Compound	Symmetry	System	Theory	VBM depth below vacuum [eV]	measured
wurtzite MgTe	P63mc	(11-20) surface, 20.5 Å film	HSE06	6.4	-
Bi2 Ge1 Se2 Te2(10-11)	#166	slab thickness = 3.6 Å	PBEsol	4.5	-
Al2 Ga1 N1 P2(100)	#44	slab thickness = 7.2 Å	LDA	5.4	-
Cl1 K1 O3	-	film, in (010) orientation,, thickness ≈ 11 Å, S substituted for the outermost O	PBEsol+D3(BJ)	6.3	-
Ga2SeS	-	sheet	HSE06	6.5	-
Hf1 O4 Ti1(100)	#12	slab thickness = 15.1 Å	PBEsol	6.0	-
Al1 As3 In2(010)	#44	slab thickness = 18.9 Å	LDA	5.2	-
GeSi5	I-4m2	(100) surface, 3.9 Å film, hydrogen-capped	LDA	5.1	-
Cd1 Mg2 O4 Zn1(11-20)	#156	slab thickness = 4.9 Å	PBE0@PBE	7.3	-
In1 P1(110)	-	slab thickness = 12.6 Å	PBE	5.2	ionisation energy 5.77 eV (single crystal, (110) face, 1x1 surface)
S1 Se1 Zn2(11-20)	#160	slab thickness = 7.8 Å	LDA	6.0	-
B3 BeTe(110)	-	slab thickness = 13.9 Å	PBEsol	5.2	-